First-principles data

crystal	space group	case	method	result
Sr2IrO3	Immm	(100)-oriented surface, 3.6 Å thick film	DFT-r2SCAN	N(E) within ~0.2 eV of E_F 0.460 states/eV per atom
Ni8ZnSi2	Immm	(001)-oriented surface, 5.3 Å thick film	DFT-PBEsol	N(E) within ~0.2 eV of E_F 1.141 states/eV per atom; spin polarization P close to the Fermi level -50.04 %; largest local spin magnetic moment μ_spin 0.453 μ_B